{"compound": "rhombohedral Sn3GeSi10", "space_group": "R3m, #160", "method": "HSE06", "calculated energy gap [eV]": 0.6}
{"compound": "chalcostibite CuSbS2", "space_group": "Pnma", "system": "+3.6% uniaxial strain along [100], other dimensions held", "method": "TPSSh", "calculated energy gap [eV]": 1.4, "lab value": "CuSbS2 (Pnma): optical gap 1.5 eV (surface oxidised to antimony oxide, optical measurements)"}
{"compound": "cubic trihafnium tetranitride", "space_group": "I-43d, #220", "system": "+3% [110] uniaxial strain", "method": "GLLB-SC", "calculated energy gap [eV]": 2.2, "lab value": "unstrained Hf3N4 (cubic Th3P4 type, I-43d): band gap 1.8 eV (nearly direct; spectroscopy combined with theory, soft X-ray spectroscopy)"}
{"compound": "rhombohedral PbGe3Si2N8", "space_group": "R-3m, #166", "method": "MS0", "calculated energy gap [eV]": 1.1}